Computed values

Pt₂GeSi (Pmma, No. 51); r²SCAN; density of states within about 0.4 eV of the Fermi level: 0.188 states/eV per atom